## GaAs, W_Ga, charge +1, spin 1, about Td symmetry, nucleus: As with 4 Ga at 2.45 to 2.46 Å, 6.18 Å from the atom with the most spin, mean of 12 alike
HSE06 results
remark: the isotropic part lacks core polarization; in a test radical the isotropic part was over 25% off the all-electron value
⁷⁵As principal hyperfine coupling constant of smallest magnitude: 2.33 MHz
arsenic-75 hyperfine tensor eigenvalue with the middle absolute value: 2.44 MHz
arsenic-75 hyperfine tensor eigenvalue with the largest absolute value: 3.06 MHz